First-principles data

- CuInAl4O8 (F-43m): DFT-PBEsol formation enthalpy -2.48 eV atom⁻¹
- tetragonal SrLu2S2H4 (I4/mmm): DFT-PBEsol elastic modulus C44 59.84 GPa, isotropic Poisson ratio (VRH) 0.206, v_L (polycrystal) 4.894 km/s, transverse acoustic velocity v_T in polycrystalline form 2.979 km/s, elastic Debye temperature θ_D 405.6 K
- orthorhombic Nb3Al5 (Cmmm): MS2 near-Fermi-level density of states (DOS, window half-width ≈ 0.2 eV) 0.461 states/eV per atom
- tetragonal SrRhGa (P4/nmm), (001)-plane biaxial strain: -0.75%: OFR2 calculated band-gap energy 0.00 eV